Relaxed structures from a DFT study of Sb on Ta's site at the 1/2⟨111⟩ screw dislocation in Ta (Im-3m)

They can include metastable forms and reference structures, such as a clean host or a free molecule. Learned potentials proposed many of the starting structures, and made any amorphous part.

The defect in the dipole's cell (SbTa404), relaxed in PBEsol with the first 222 atoms held:
405
Lattice="20.1175 -20.9409 1.3583 20.1175 20.9409 -1.3583 0 0 8.5265" pbc="T T T"
Ta 20.804 17.443 -1.094
Ta 11.43 10.471 -0.601
Ta 15.443 8.143 -0.408
Ta 23.48 12.792 -0.355
Ta 19.458 5.823 -0.274
Ta 19.456 10.471 -0.34
Ta 19.46 15.12 -0.248
Ta 6.075 5.815 -0.018
Ta 15.485 -1.178 0.117
Ta 10.098 3.543 0.249
Ta 4.705 -1.177 0.336
Ta 10.095 8.146 0.263
Ta 11.452 -3.509 0.509
Ta 14.115 5.815 0.529
Ta 14.104 10.471 0.475
Ta 26.17 12.791 0.496
Ta 11.443 -8.153 0.598
Ta 18.118 8.146 0.607
Ta 22.138 10.472 0.596
Ta 18.118 12.797 0.62
Ta 8.746 1.156 0.714
Ta 4.737 3.485 0.741
Ta 22.138 15.115 0.682
Ta 18.129 3.491 0.756
Ta 7.401 -5.836 0.891
Ta 14.124 1.143 0.868
Ta 18.154 -1.172 1.024
Ta 8.749 5.826 1.104
Ta 18.168 -5.827 1.238
Ta 3.366 -3.504 1.169
Ta 7.351 -1.213 1.179
Ta 22.187 -12.796 1.279
Ta 18.167 -10.471 1.303
Ta 22.187 -8.145 1.292
Ta 14.141 -3.52 1.258
Ta 26.201 -10.47 1.424
Ta 14.135 -8.151 1.41
Ta 12.771 8.145 1.365
Ta 3.385 1.16 1.489
Ta 12.771 3.489 1.484
Ta 16.779 10.472 1.513
Ta 10.095 -5.832 1.634
Ta 10.096 -1.192 1.639
Ta 16.785 5.818 1.579
Ta 20.797 8.15 1.568
Ta 20.796 12.794 1.581
Ta 24.825 15.109 1.56
Ta 20.804 17.443 1.748
Ta 16.803 1.158 1.829
Ta 7.421 3.49 1.853
Ta 6.049 -3.521 2.023
Ta 20.845 -15.119 2.147
Ta 16.823 -3.507 2.117
Ta 12.84 -1.213 2.105
Ta 20.849 -10.471 2.239
Ta 20.847 -5.822 2.173
Ta 11.442 5.825 2.249
Ta 11.43 10.471 2.241
Ta 24.862 -12.799 2.291
Ta 16.826 -8.151 2.261
Ta 2.035 -1.172 2.281
Ta 12.789 -5.837 2.379
Ta 6.066 1.143 2.444
Ta 15.443 8.143 2.435
Ta 28.875 -10.47 2.5
Ta 19.456 10.471 2.502
Ta 23.48 12.792 2.488
Ta 11.444 1.152 2.59
Ta 15.453 3.483 2.594
Ta 19.458 5.823 2.568
Ta 19.46 15.12 2.594
Ta 8.746 -8.153 2.663
Ta 8.739 -3.509 2.764
Ta 6.075 5.815 2.825
Ta 19.502 -3.498 3.03
Ta 15.485 -1.178 2.959
Ta 23.519 -15.124 3.134
Ta 10.098 3.543 3.091
Ta 10.095 8.146 3.105
Ta 19.509 -12.793 3.16
Ta 23.526 -10.471 3.228
Ta 19.508 -8.149 3.173
Ta 15.482 -5.833 3.197
Ta 4.705 -1.177 3.178
Ta 14.104 10.471 3.317
Ta 26.17 12.791 3.339
Ta 27.534 -12.796 3.361
Ta 11.443 -8.153 3.44
Ta 11.452 -3.509 3.352
Ta 14.115 5.815 3.371
Ta 18.118 8.146 3.449
Ta 22.138 10.472 3.438
Ta 18.118 12.796 3.462
Ta 22.138 15.115 3.524
Ta 8.746 1.156 3.556
Ta 4.737 3.485 3.583
Ta 18.129 3.491 3.598
Ta 7.401 -5.836 3.733
Ta 14.124 1.143 3.71
Ta 22.175 -17.45 3.944
Ta 18.154 -1.172 3.866
Ta 8.749 5.826 3.946
Ta 3.366 -3.504 4.011
Ta 7.351 -1.213 4.021
Ta 22.187 -12.796 4.121
Ta 18.167 -10.471 4.145
Ta 22.187 -8.145 4.134
Ta 18.168 -5.827 4.08
Ta 14.141 -3.52 4.1
Ta 12.771 8.145 4.207
Ta 26.201 -10.47 4.266
Ta 14.135 -8.151 4.252
Ta 3.385 1.16 4.331
Ta 12.771 3.489 4.326
Ta 16.785 5.818 4.422
Ta 20.797 8.15 4.41
Ta 16.779 10.472 4.355
Ta 20.796 12.794 4.423
Ta 24.825 15.109 4.402
Ta 10.095 -5.832 4.476
Ta 10.096 -1.192 4.481
Ta 20.804 17.443 4.59
Ta 16.803 1.158 4.671
Ta 7.421 3.49 4.695
Ta 6.049 -3.521 4.865
Ta 12.84 -1.213 4.947
Ta 20.845 -15.119 4.989
Ta 20.846 -5.822 5.015
Ta 16.823 -3.507 4.959
Ta 24.862 -12.799 5.134
Ta 20.849 -10.471 5.081
Ta 16.826 -8.151 5.103
Ta 2.035 -1.172 5.123
Ta 11.441 5.825 5.091
Ta 11.43 10.471 5.083
Ta 12.789 -5.837 5.221
Ta 28.875 -10.47 5.342
Ta 6.066 1.143 5.286
Ta 15.443 8.143 5.277
Ta 19.456 10.471 5.344
Ta 23.48 12.792 5.33
Ta 11.444 1.152 5.432
Ta 15.453 3.483 5.436
Ta 19.458 5.823 5.41
Ta 19.46 15.12 5.436
Ta 8.746 -8.153 5.505
Ta 8.739 -3.509 5.606
Ta 6.075 5.815 5.667
Ta 15.485 -1.178 5.801
Ta 19.502 -3.498 5.872
Ta 10.098 3.543 5.934
Ta 10.094 8.146 5.947
Ta 23.519 -15.124 5.976
Ta 19.509 -12.793 6.002
Ta 19.508 -8.149 6.015
Ta 15.482 -5.833 6.039
Ta 4.705 -1.177 6.02
Ta 23.526 -10.471 6.07
Ta 27.534 -12.796 6.204
Ta 11.452 -3.509 6.194
Ta 14.115 5.815 6.213
Ta 14.104 10.471 6.159
Ta 26.17 12.791 6.181
Ta 11.443 -8.153 6.282
Ta 18.118 8.146 6.291
Ta 22.138 10.472 6.28
Ta 18.118 12.796 6.304
Ta 8.746 1.156 6.398
Ta 4.736 3.485 6.425
Ta 18.129 3.491 6.441
Ta 22.138 15.115 6.365
Ta 7.401 -5.836 6.575
Ta 14.124 1.143 6.553
Ta 18.154 -1.172 6.708
Ta 22.175 -17.45 6.786
Ta 8.749 5.826 6.788
Ta 18.168 -5.827 6.922
Ta 3.366 -3.504 6.854
Ta 14.141 -3.52 6.942
Ta 7.351 -1.213 6.863
Ta 22.187 -12.796 6.963
Ta 18.167 -10.471 6.987
Ta 22.187 -8.145 6.976
Ta 12.771 8.145 7.049
Ta 26.201 -10.47 7.108
Ta 14.135 -8.151 7.094
Ta 3.385 1.16 7.173
Ta 12.771 3.489 7.168
Ta 16.779 10.472 7.197
Ta 24.825 15.109 7.244
Ta 10.095 -5.832 7.318
Ta 10.096 -1.192 7.323
Ta 16.785 5.818 7.263
Ta 20.797 8.15 7.252
Ta 20.796 12.794 7.264
Ta 16.803 1.158 7.513
Ta 7.421 3.49 7.536
Ta 6.049 -3.521 7.707
Ta 20.845 -15.119 7.831
Ta 16.823 -3.507 7.802
Ta 12.839 -1.213 7.789
Ta 20.849 -10.471 7.924
Ta 16.826 -8.151 7.946
Ta 20.847 -5.822 7.858
Ta 11.442 5.825 7.933
Ta 24.862 -12.799 7.976
Ta 2.035 -1.172 7.965
Ta 12.789 -5.837 8.063
Ta 6.066 1.143 8.128
Ta 28.875 -10.47 8.185
Ta 8.746 -8.153 8.347
Ta 11.444 1.152 8.274
Ta 15.453 3.483 8.277
Ta 8.739 -3.509 8.448
Ta 19.502 -3.498 8.715
Ta 23.519 -15.124 8.819
Ta 19.508 -12.793 8.845
Ta 23.526 -10.471 8.913
Ta 19.508 -8.149 8.858
Ta 15.482 -5.833 8.882
Ta 27.534 -12.796 9.046
Ta 22.175 -17.45 9.629
Ta 27.518 10.476 -0.518
Ta 15.443 12.797 -0.404
Ta 23.475 8.157 -0.348
Ta 23.463 3.514 -0.182
Ta 34.272 3.503 -0.163
Ta 19.473 1.162 -0.059
Ta 19.482 19.775 -0.029
Ta 23.495 -1.161 0.096
Ta 36.92 -1.161 0.349
Ta 30.19 5.831 0.349
Ta 27.544 -3.46 0.417
Ta 27.536 -8.139 0.531
Ta 32.921 1.206 0.536
Ta 26.164 8.164 0.517
Sb 30.044 1.278 0.712
Ta 26.121 3.537 0.71
Ta 22.13 5.832 0.678
Ta 31.552 -5.821 0.773
Ta 18.132 17.451 0.771
Ta 31.541 -1.181 0.94
Ta 22.144 1.17 0.904
Ta 32.89 5.81 1.022
Ta 35.574 -3.486 1.099
Ta 26.179 -1.132 1.084
Ta 18.164 -15.115 1.207
Ta 22.178 -3.49 1.153
Ta 28.861 8.167 1.341
Ta 14.127 -12.797 1.409
Ta 26.2 -5.803 1.366
Ta 12.768 12.794 1.369
Ta 35.613 1.179 1.491
Ta 24.822 10.477 1.491
Ta 10.094 -10.468 1.644
Ta 30.21 -8.141 1.628
Ta 30.227 -3.504 1.62
Ta 28.758 3.623 1.561
Ta 24.805 5.846 1.583
Ta 16.788 15.122 1.59
Ta 20.798 3.498 1.724
Ta 24.818 1.184 1.836
Ta 20.829 -19.777 1.896
Ta 34.231 -5.817 1.89
Ta 20.827 -1.168 1.976
Ta 16.824 -17.436 2.056
Ta 34.228 -1.148 2.145
Ta 31.54 3.489 2.085
Ta 31.556 8.144 2.105
Ta 24.86 -3.477 2.163
Ta 28.893 -1.135 2.241
Ta 16.821 -12.792 2.251
Ta 24.865 -8.139 2.307
Ta 27.518 10.478 2.325
Ta 12.788 -10.473 2.436
Ta 38.277 1.17 2.421
Ta 27.484 5.89 2.446
Ta 15.443 12.796 2.437
Ta 28.87 -5.81 2.476
Ta 23.474 8.158 2.495
Ta 27.469 1.22 2.743
Ta 23.471 3.509 2.66
Ta 34.272 3.536 2.679
Ta 32.905 -3.502 2.805
Ta 19.477 1.161 2.784
Ta 19.483 19.775 2.811
Ta 23.508 -1.156 2.937
Ta 19.504 -17.441 2.979
Ta 15.476 -15.109 3.168
Ta 23.525 -5.815 3.165
Ta 36.923 -1.162 3.188
Ta 30.21 5.825 3.182
Ta 15.479 -10.473 3.265
Ta 27.537 -3.485 3.266
Ta 27.537 -8.141 3.372
Ta 33.022 1.201 3.404
Ta 26.167 8.165 3.369
Ta 30.197 1.224 3.547
Ta 22.134 5.83 3.521
Ta 31.554 -5.824 3.614
Ta 26.157 3.523 3.557
Ta 18.135 17.448 3.613
Ta 22.153 1.169 3.74
Ta 31.587 -1.21 3.786
Ta 35.584 -3.493 3.939
Ta 26.202 -1.14 3.923
Ta 32.915 5.829 3.864
Ta 18.166 -15.114 4.049
Ta 22.183 -3.49 3.996
Ta 14.133 -12.791 4.249
Ta 26.198 -5.812 4.21
Ta 28.871 8.156 4.183
Ta 12.768 12.792 4.211
Ta 35.628 1.177 4.34
Ta 24.823 10.476 4.334
Ta 28.845 3.52 4.373
Ta 24.818 5.835 4.429
Ta 16.789 15.122 4.434
Ta 10.097 -10.469 4.487
Ta 30.211 -8.146 4.47
Ta 30.214 -3.523 4.461
Ta 20.801 3.496 4.565
Ta 20.83 -19.777 4.737
Ta 34.234 -5.824 4.732
Ta 24.824 1.174 4.68
Ta 20.831 -1.168 4.816
Ta 16.831 -17.434 4.898
Ta 31.574 3.479 4.913
Ta 31.56 8.145 4.947
Ta 24.863 -3.482 5.007
Ta 34.26 -1.167 4.994
Ta 16.824 -12.79 5.094
Ta 24.863 -8.142 5.15
Ta 28.904 -1.147 5.056
Ta 27.519 10.474 5.168
Ta 12.791 -10.471 5.279
Ta 28.87 -5.821 5.318
Ta 38.279 1.169 5.263
Ta 27.512 5.845 5.273
Ta 23.478 8.155 5.336
Ta 15.443 12.796 5.28
Ta 23.48 3.507 5.499
Ta 34.284 3.525 5.522
Ta 19.474 1.161 5.625
Ta 27.503 1.193 5.583
Ta 32.911 -3.52 5.651
Ta 19.481 19.775 5.655
Ta 19.504 -17.44 5.822
Ta 23.51 -1.165 5.78
Ta 15.484 -15.106 6.014
Ta 23.524 -5.817 6.008
Ta 36.93 -1.167 6.036
Ta 30.208 5.815 6.036
Ta 15.481 -10.472 6.108
Ta 27.539 -3.491 6.101
Ta 27.535 -8.142 6.216
Ta 32.976 1.18 6.215
Ta 26.17 8.158 6.208
Ta 30.171 1.174 6.399
Ta 26.151 3.513 6.39
Ta 22.134 5.83 6.362
Ta 31.553 -5.829 6.457
Ta 18.131 17.448 6.455
Ta 31.597 -1.266 6.597
Ta 22.146 1.168 6.58
Ta 32.909 5.829 6.699
Ta 22.181 -3.492 6.836
Ta 35.576 -3.489 6.789
Ta 26.195 -1.146 6.778
Ta 18.169 -15.113 6.892
Ta 28.863 8.153 7.026
Ta 14.134 -12.791 7.092
Ta 26.198 -5.811 7.054
Ta 12.768 12.793 7.054
Ta 35.609 1.173 7.187
Ta 28.805 3.534 7.213
Ta 24.825 10.473 7.174
Ta 10.096 -10.472 7.328
Ta 30.211 -8.144 7.313
Ta 30.197 -3.521 7.305
Ta 24.812 5.841 7.268
Ta 16.789 15.122 7.274
Ta 20.797 3.499 7.407
Ta 24.771 1.177 7.506
Ta 20.83 -19.777 7.581
Ta 34.233 -5.824 7.575
Ta 16.827 -17.437 7.741
Ta 20.826 -1.169 7.659
Ta 31.558 3.479 7.728
Ta 24.862 -3.478 7.849
Ta 34.228 -1.147 7.843
Ta 31.555 8.145 7.791
Ta 16.824 -12.792 7.937
Ta 28.878 -1.124 7.883
Ta 24.864 -8.14 7.992
Ta 12.789 -10.473 8.122
Ta 38.27 1.168 8.106
Ta 27.501 5.846 8.116
Ta 28.87 -5.813 8.164
Ta 27.37 1.216 8.395
Ta 32.902 -3.509 8.5
Ta 19.502 -17.442 8.664
Ta 15.475 -15.112 8.856
Ta 23.524 -5.814 8.851
Ta 15.479 -10.474 8.95

The defect in the dipole's cell (SbTa404), relaxed in PBEsol with the first 222 atoms held:
405
Lattice="20.1175 -20.9409 1.3583 20.1175 20.9409 -1.3583 0 0 8.5265" pbc="T T T"
Ta 20.804 17.443 -1.094
Ta 27.516 10.471 -0.531
Ta 15.443 8.143 -0.408
Ta 23.48 12.792 -0.355
Ta 19.458 5.823 -0.274
Ta 19.456 10.471 -0.34
Ta 19.46 15.12 -0.248
Ta 6.075 5.815 -0.018
Ta 15.485 -1.178 0.117
Ta 10.098 3.543 0.249
Ta 4.705 -1.177 0.336
Ta 10.095 8.146 0.263
Ta 11.452 -3.509 0.509
Ta 14.115 5.815 0.529
Ta 26.17 12.791 0.496
Ta 11.443 -8.153 0.598
Ta 18.118 8.146 0.607
Ta 22.138 10.472 0.596
Ta 18.118 12.797 0.62
Ta 8.746 1.156 0.714
Ta 4.737 3.485 0.741
Ta 22.138 15.115 0.682
Ta 18.129 3.491 0.756
Ta 7.401 -5.836 0.891
Ta 14.124 1.143 0.868
Ta 8.749 5.826 1.104
Ta 18.167 -15.114 1.217
Ta 18.168 -5.827 1.238
Ta 3.366 -3.504 1.169
Ta 7.351 -1.213 1.179
Ta 22.187 -12.796 1.279
Ta 18.167 -10.471 1.303
Ta 14.141 -3.52 1.258
Ta 14.135 -8.151 1.41
Ta 12.771 8.145 1.365
Ta 3.385 1.16 1.489
Ta 12.771 3.489 1.484
Ta 16.779 10.472 1.513
Ta 24.824 10.471 1.48
Ta 10.094 -10.47 1.628
Ta 10.095 -5.832 1.634
Ta 10.096 -1.192 1.639
Ta 16.785 5.818 1.579
Ta 20.797 8.15 1.568
Ta 20.796 12.794 1.581
Ta 24.825 15.109 1.56
Ta 20.804 17.443 1.748
Ta 16.803 1.158 1.829
Ta 20.829 -19.777 1.908
Ta 7.421 3.49 1.853
Ta 6.049 -3.521 2.023
Ta 20.845 -15.119 2.147
Ta 16.823 -3.507 2.117
Ta 12.84 -1.213 2.105
Ta 20.849 -10.471 2.239
Ta 11.442 5.825 2.249
Ta 16.825 -12.791 2.253
Ta 24.862 -12.799 2.291
Ta 16.826 -8.151 2.261
Ta 2.035 -1.172 2.281
Ta 27.516 10.471 2.311
Ta 12.789 -10.47 2.43
Ta 12.789 -5.837 2.379
Ta 6.066 1.143 2.444
Ta 15.443 8.143 2.435
Ta 19.456 10.471 2.502
Ta 23.48 12.792 2.488
Ta 11.444 1.152 2.59
Ta 15.453 3.483 2.594
Ta 19.458 5.823 2.568
Ta 19.46 15.12 2.594
Ta 8.746 -8.153 2.663
Ta 8.739 -3.509 2.764
Ta 6.075 5.815 2.825
Ta 19.501 -17.442 2.993
Ta 15.485 -1.178 2.959
Ta 23.519 -15.124 3.134
Ta 10.098 3.543 3.091
Ta 10.095 8.146 3.105
Ta 19.509 -12.793 3.16
Ta 19.508 -8.149 3.173
Ta 15.482 -5.833 3.197
Ta 4.705 -1.177 3.178
Ta 15.481 -10.47 3.261
Ta 26.17 12.791 3.339
Ta 27.534 -12.796 3.361
Ta 11.443 -8.153 3.44
Ta 11.452 -3.509 3.352
Ta 14.115 5.815 3.371
Ta 18.118 8.146 3.449
Ta 22.138 10.472 3.438
Ta 18.118 12.796 3.462
Ta 22.138 15.115 3.524
Ta 8.746 1.156 3.556
Ta 4.737 3.485 3.583
Ta 18.129 3.491 3.598
Ta 7.401 -5.836 3.733
Ta 14.124 1.143 3.71
Ta 22.175 -17.45 3.944
Ta 8.749 5.826 3.946
Ta 3.366 -3.504 4.011
Ta 7.351 -1.213 4.021
Ta 18.167 -15.114 4.059
Ta 22.187 -12.796 4.121
Ta 18.167 -10.471 4.145
Ta 18.168 -5.827 4.08
Ta 14.141 -3.52 4.1
Ta 12.771 8.145 4.207
Ta 14.135 -8.151 4.252
Ta 3.385 1.16 4.331
Ta 12.771 3.489 4.326
Ta 24.824 10.471 4.322
Ta 16.785 5.818 4.422
Ta 20.797 8.15 4.41
Ta 16.779 10.472 4.355
Ta 20.796 12.794 4.423
Ta 24.825 15.109 4.402
Ta 10.094 -10.47 4.47
Ta 10.095 -5.832 4.476
Ta 10.096 -1.192 4.481
Ta 20.804 17.443 4.59
Ta 16.803 1.158 4.671
Ta 7.421 3.49 4.695
Ta 20.829 -19.777 4.751
Ta 6.049 -3.521 4.865
Ta 12.84 -1.213 4.947
Ta 20.845 -15.119 4.989
Ta 16.823 -3.507 4.959
Ta 16.824 -12.791 5.095
Ta 24.862 -12.799 5.134
Ta 20.849 -10.471 5.081
Ta 16.826 -8.151 5.103
Ta 2.035 -1.172 5.123
Ta 11.441 5.825 5.091
Ta 12.789 -5.837 5.221
Ta 27.516 10.471 5.153
Ta 12.789 -10.47 5.272
Ta 6.066 1.143 5.286
Ta 15.443 8.143 5.277
Ta 19.456 10.471 5.344
Ta 23.48 12.792 5.33
Ta 11.444 1.152 5.432
Ta 15.453 3.483 5.436
Ta 19.458 5.823 5.41
Ta 19.46 15.12 5.436
Ta 8.746 -8.153 5.505
Ta 8.739 -3.509 5.606
Ta 6.075 5.815 5.667
Ta 19.501 -17.442 5.835
Ta 15.485 -1.178 5.801
Ta 10.098 3.543 5.934
Ta 10.094 8.146 5.947
Ta 23.519 -15.124 5.976
Ta 19.509 -12.793 6.002
Ta 19.508 -8.149 6.015
Ta 15.482 -5.833 6.039
Ta 4.705 -1.177 6.02
Ta 15.481 -10.47 6.103
Ta 27.534 -12.796 6.204
Ta 11.452 -3.509 6.194
Ta 14.115 5.815 6.213
Ta 26.17 12.791 6.181
Ta 11.443 -8.153 6.282
Ta 18.118 8.146 6.291
Ta 22.138 10.472 6.28
Ta 18.118 12.796 6.304
Ta 8.746 1.156 6.398
Ta 4.736 3.485 6.425
Ta 18.129 3.491 6.441
Ta 22.138 15.115 6.365
Ta 7.401 -5.836 6.575
Ta 14.124 1.143 6.553
Ta 22.175 -17.45 6.786
Ta 8.749 5.826 6.788
Ta 18.167 -15.114 6.901
Ta 18.168 -5.827 6.922
Ta 3.366 -3.504 6.854
Ta 14.141 -3.52 6.942
Ta 7.351 -1.213 6.863
Ta 22.187 -12.796 6.963
Ta 18.167 -10.471 6.987
Ta 12.771 8.145 7.049
Ta 14.135 -8.151 7.094
Ta 3.385 1.16 7.173
Ta 12.771 3.489 7.168
Ta 16.779 10.472 7.197
Ta 24.824 10.471 7.163
Ta 24.825 15.109 7.244
Ta 10.094 -10.47 7.313
Ta 10.095 -5.832 7.318
Ta 10.096 -1.192 7.323
Ta 16.785 5.818 7.263
Ta 20.797 8.15 7.252
Ta 20.796 12.794 7.264
Ta 16.803 1.158 7.513
Ta 7.421 3.49 7.536
Ta 20.829 -19.777 7.593
Ta 6.049 -3.521 7.707
Ta 20.845 -15.119 7.831
Ta 16.823 -3.507 7.802
Ta 12.839 -1.213 7.789
Ta 16.824 -12.791 7.938
Ta 20.849 -10.471 7.924
Ta 16.826 -8.151 7.946
Ta 11.442 5.825 7.933
Ta 24.862 -12.799 7.976
Ta 2.035 -1.172 7.965
Ta 12.789 -10.47 8.114
Ta 12.789 -5.837 8.063
Ta 6.066 1.143 8.128
Ta 8.746 -8.153 8.347
Ta 11.444 1.152 8.274
Ta 15.453 3.483 8.277
Ta 8.739 -3.509 8.448
Ta 19.501 -17.442 8.678
Ta 23.519 -15.124 8.819
Ta 19.508 -12.793 8.845
Ta 15.481 -10.47 8.946
Ta 19.508 -8.149 8.858
Ta 15.482 -5.833 8.882
Ta 27.534 -12.796 9.046
Ta 22.175 -17.45 9.629
Ta 11.434 10.467 -0.59
Ta 23.48 8.151 -0.373
Ta 15.447 12.8 -0.384
Ta 19.478 1.163 -0.066
Ta 34.257 3.516 -0.143
Ta 30.238 1.19 0.049
Ta 19.473 19.778 -0.01
Ta 23.529 -1.159 0.081
Ta 30.212 5.836 0.218
Ta 36.908 -1.157 0.404
Ta 26.17 8.156 0.474
Ta 14.106 10.473 0.48
Ta 27.533 -8.167 0.568
Ta 27.486 -3.623 0.562
Ta 26.159 3.533 0.588
Ta 22.136 5.83 0.649
Ta 32.916 1.211 0.694
Ta 31.555 -5.832 0.837
Ta 18.127 17.454 0.799
Ta 22.155 1.169 0.867
Ta 18.157 -1.172 1.027
Ta 32.908 5.839 0.984
Ta 26.207 -1.155 1.115
Ta 22.185 -3.488 1.165
Ta 35.562 -3.481 1.167
Ta 22.181 -8.147 1.304
Ta 31.531 -1.14 1.257
Ta 28.864 3.499 1.267
Ta 28.864 8.155 1.279
Ta 14.137 -12.789 1.393
Ta 26.199 -10.479 1.439
Ta 26.164 -5.868 1.443
Ta 12.774 12.8 1.397
Ta 35.587 1.176 1.546
Ta 24.823 5.838 1.513
Ta 16.783 15.13 1.614
Ta 30.214 -8.157 1.667
Ta 30.205 -3.554 1.744
Ta 24.808 1.18 1.749
Ta 20.804 3.499 1.703
Ta 34.228 -5.81 1.936
Ta 31.57 3.532 1.903
Ta 20.831 -1.164 1.969
Ta 16.82 -17.438 2.081
Ta 31.562 8.158 2.063
Ta 20.846 -5.82 2.187
Ta 24.859 -3.481 2.204
Ta 24.854 -8.152 2.339
Ta 34.239 -1.143 2.301
Ta 27.52 5.84 2.312
Ta 11.434 10.47 2.251
Ta 28.877 -10.475 2.517
Ta 28.848 -1.189 2.511
Ta 38.267 1.173 2.456
Ta 27.446 1.265 2.518
Ta 23.479 8.151 2.469
Ta 15.446 12.802 2.457
Ta 28.865 -5.837 2.556
Ta 23.477 3.512 2.599
Ta 34.258 3.519 2.698
Ta 19.476 1.164 2.776
Ta 19.477 19.777 2.833
Ta 32.875 -3.475 2.927
Ta 23.502 -1.149 2.924
Ta 30.242 1.231 2.889
Ta 19.503 -3.497 3.036
Ta 30.212 5.849 3.057
Ta 15.485 -15.108 3.171
Ta 23.523 -10.474 3.238
Ta 23.515 -5.812 3.196
Ta 36.917 -1.155 3.248
Ta 26.17 8.157 3.314
Ta 14.108 10.471 3.321
Ta 27.537 -8.15 3.414
Ta 27.529 -3.501 3.373
Ta 26.155 3.543 3.433
Ta 32.939 1.209 3.534
Ta 22.134 5.829 3.491
Ta 18.129 17.454 3.642
Ta 31.56 -5.821 3.682
Ta 22.148 1.174 3.712
Ta 32.912 5.844 3.827
Ta 18.154 -1.172 3.87
Ta 26.201 -1.119 3.942
Ta 22.183 -3.485 4.008
Ta 35.564 -3.476 4.012
Ta 22.185 -8.144 4.147
Ta 31.534 -1.123 4.074
Ta 28.864 3.538 4.115
Ta 28.864 8.159 4.121
Ta 14.138 -12.787 4.235
Ta 12.778 12.795 4.237
Ta 26.199 -10.474 4.281
Ta 26.187 -5.821 4.269
Ta 35.597 1.18 4.388
Ta 24.822 5.842 4.354
Ta 30.213 -8.147 4.506
Ta 20.801 3.501 4.545
Ta 16.786 15.129 4.455
Ta 30.207 -3.505 4.584
Ta 24.806 1.196 4.592
Ta 31.583 3.547 4.747
Ta 34.233 -5.804 4.779
Ta 20.83 -1.163 4.812
Ta 16.824 -17.435 4.923
Ta 31.562 8.159 4.907
Ta 20.848 -5.818 5.028
Ta 24.867 -3.473 5.058
Ta 34.242 -1.137 5.137
Ta 11.434 10.466 5.092
Ta 24.859 -8.145 5.179
Ta 27.52 5.85 5.158
Ta 38.27 1.173 5.299
Ta 27.474 1.267 5.333
Ta 23.48 8.151 5.312
Ta 15.449 12.8 5.3
Ta 28.876 -10.474 5.357
Ta 28.876 -5.832 5.388
Ta 28.889 -1.164 5.358
Ta 23.48 3.512 5.441
Ta 34.263 3.519 5.541
Ta 19.477 1.165 5.62
Ta 30.287 1.283 5.696
Ta 19.474 19.777 5.676
Ta 32.883 -3.473 5.781
Ta 23.501 -1.15 5.759
Ta 19.503 -3.497 5.879
Ta 30.212 5.842 5.907
Ta 15.487 -15.108 6.014
Ta 23.521 -5.816 6.038
Ta 23.525 -10.471 6.079
Ta 36.916 -1.155 6.092
Ta 27.537 -3.533 6.211
Ta 26.171 8.155 6.159
Ta 14.108 10.47 6.163
Ta 27.534 -8.156 6.254
Ta 26.164 3.534 6.282
Ta 22.137 5.829 6.334
Ta 32.948 1.192 6.377
Ta 31.582 -5.863 6.508
Ta 18.127 17.453 6.484
Ta 22.155 1.171 6.554
Ta 18.157 -1.172 6.713
Ta 32.912 5.843 6.67
Ta 26.205 -1.126 6.756
Ta 22.184 -3.489 6.851
Ta 35.561 -3.478 6.854
Ta 31.526 -1.152 6.901
Ta 22.183 -8.146 6.988
Ta 28.863 3.501 6.966
Ta 28.866 8.157 6.964
Ta 14.138 -12.787 7.078
Ta 26.199 -10.477 7.122
Ta 26.192 -5.828 7.113
Ta 12.777 12.793 7.087
Ta 35.591 1.177 7.234
Ta 24.827 5.834 7.197
Ta 16.786 15.126 7.298
Ta 30.215 -8.163 7.351
Ta 30.252 -3.623 7.397
Ta 24.828 1.198 7.436
Ta 20.804 3.498 7.387
Ta 34.238 -5.818 7.621
Ta 31.577 3.531 7.598
Ta 20.838 -1.165 7.657
Ta 31.561 8.158 7.748
Ta 16.822 -17.436 7.765
Ta 20.845 -5.822 7.871
Ta 24.862 -3.497 7.896
Ta 24.856 -8.153 8.015
Ta 34.212 -1.149 7.979
Ta 27.52 5.84 8
Ta 38.267 1.171 8.141
Ta 28.876 -10.479 8.2
Ta 28.873 -5.869 8.234
Sb 28.861 -1.33 8.206
Ta 27.479 1.19 8.182
Ta 23.482 3.508 8.284
Ta 32.879 -3.497 8.613
Ta 19.504 -3.498 8.72
Ta 15.486 -15.108 8.857
Ta 23.523 -10.475 8.922
Ta 23.51 -5.824 8.879
